First-principles data

Lu2FeCF2 (Immm); r2SCAN+rVV10; calculated band gap 0.0 eV
tetragonal Mg₃CuIn₂ (P4/mmm); PBEsol; e-ph-limited resistivity at 300 K, minimised over current direction 6.49 μΩ-cm; maximum-to-minimum directional resistivity ratio 1.25; electron-phonon resistivity at 77 K in the Ziman approximation 1.42 μΩ-cm; relative temperature coefficient of the electron-phonon resistivity, d(ln ρ)/dT, at 300 K 0.35 % per K; Drude relaxation time at 300 K 9.6 fs; unscreened plasma energy ħω_p calculated with the PBEsol functional 8.58 eV
tetragonal europium ditelluride (EuTe₂) (P4/nmm); r2SCAN+rVV10; mean linear thermal expansion coefficient at 300 K within the full quasi-harmonic approximation (r2SCAN) 23.9 ×10⁻⁶ K⁻¹; fraction of the positive contribution to thermal expansion canceled by modes with negative Grüneisen parameters at 300 K (r2SCAN) 0.0 %; adiabatic compression heating coefficient at 300 K calculated with r²SCAN including dispersion 13.2 K/GPa
rhombohedral AgSnCl₃ (R3c); r2SCAN+rVV10; mass per unit volume 4.10 g/cm3; E_hull (compound itself excluded from the hull) 37 meV per atom; cohesive energy 3.08 eV per atom